We ran r²SCAN on La7Pt16 (space group I-42m) and found that its mean Bader effective charge QB of La is 1.62 e and its mean Bader effective charge QB of Pt is -0.71 e.